Computed values

r2SCAN meta-GGA run on Sc3CuGa2 [P-3m1], (11-21) surface finished: surface energy per unit area = 1.46 J m-2
r2SCAN meta-GGA run on Fe2Ni [P-3m1, #164], (10-10) surface finished: surface energy per unit area = 2.33 J m-2